First-principles data

[r2SCAN] Sr2BaSi6N2O12 (space group P-3): calculated density = 3.867 g/cc, average nearest-neighbor distance = 1.760 Å, unit-cell parameter a = 7.465 Å, lattice constant c = 6.237 Å, average distance from Ba to its 6 nearest neighbors = 2.780 Å, average distance from Sr to its 6 nearest neighbors = 2.749 Å
[LDA] hexagonal GaTe, 2D slab, 1 layer: cleaving energy = 0.15 J/m^2
[PET-OMAD-S (machine-learned potential)] Ga6P5N (space group Cm), point defect Sn_Ga (site 2 of 4), 1 in 18: substitution energy E_sub = 0.64 eV
[RPBE] K(111) surface (space group Im-3m), 13.6 Å film: near-Fermi-level density of states (DOS, window half-width ≈ 0.2 eV) = 0.934 states/eV per atom